## Cu(111) (bare) versus SiOCH, represented by methylated amorphous SiO2 with 2.8 Si–CH3 and 1.4 OH per nm², initial uptake of tricarbonyl(2,3-dimethylbutadiene)ruthenium after the inhibitor butanethiol (100 Pa; a layer with a one-molecule gap in each cell wherever it stays), precursor pressure of 10 Pa
transition-state theory on optB88-vdW//r2SCAN+rVV10 (no better than guessing on published processes) results
remark: r2SCAN+rVV10 missed its lab check on sticking probabilities; first steps on ideal surfaces, not a film's selectivity; one patch of a glass that a learned potential made; the slab may have a lower form; this approach missed its lab check on selectivity; uptake on Cu(111) is rough; uptake on SiOCH may be too low
base-10 logarithm of the uptake rate on Cu(111) relative to SiOCH at 150 °C: -22.1